We ran r²SCAN molecular dynamics on the recoil ejection of Hf from the surface of HCl-modified a-HfO₂ (2.5 HCl per nm² added to the bare surface) (kick along the outward normal to the Hf atom, which has 5 Hf-O and 2 Hf-Cl bonds to the surface and lies 1.56 Å below the highest atom, 1.19 nm² cell at 0 K, one trajectory after a recoil of 19.06 eV, the departing fragment being the kicked atoms with any ligands that hung on them, less any that have broken away) (remark: may be off, as the trajectory didn't conserve energy well; a learned potential made the glass) and found that its magnetic moment within the departing fragment's atomic spheres (at 131.8 fs) is 0.00 μB, its magnetic moment within the departing fragment's atomic spheres (at 185.8 fs) is 0.00 μB, its magnetic moment within the departing fragment's atomic spheres (at 230.8 fs) is 0.00 μB, its magnetic moment within the departing fragment's atomic spheres (at 263.33 fs) is 0.00 μB and its magnetic moment within the departing fragment's atomic spheres (at 305.67 fs) is 0.00 μB.